DFT results

At the HISS level, In substituting for Hf near the a-HfO2/a-InGaZn4O7 interface (z = 1.1 Å into a-HfO2 (z = 0 at interface 2), bonding neighbors: 6 O) (remark: one site in one model; a metastable level in HSE06; not converged with the cell's size; the same calculation in HSE06 missed its lab check) shows an ε(0/-1) − E_VBM, a-InGaZn4O7 of 1.51 eV.

According to hybrid DFT (HSE06), V_O–N complex near the a-Al2O3/a-InGaZn4O7 interface (6.4 Å deep in a-InGaZn4O7, measured from interface 1) (remark: one site in one model; a metastable level; the glass itself may hold the carrier; the passivant doesn't stay bonded at the defect; a nearby site is lower; a lower state of another sort isn't counted; includes a wider rearrangement of the stack; this method missed its lab check) has an ε(+5/+4) − E_VBM, a-InGaZn4O7 of 1.62 eV.